DFT results

Compound  Case  Functional  Remark  Smallest bonded Ti–O distance [Å]  Longest Ti–O bond length [Å]  Titanium–oxygen bond distance to the adsorbate [Å]
surface-hydroxylated anatase TiO2(001) (4.7 OH_t/nm²)  surface Ti atom (bonded to 5 O, and to O of the adsorbate; 1.6 Å below the adsorbate-free surface's top heavy atom) beside the adsorbed product of the step OH* + HCOOH → O2CH* + H2O, θ = 0.78 nm⁻²  r2SCAN+rVV10  the real surface's full reconstruction is left out; the product may have lower forms  1.85  2.04  2.03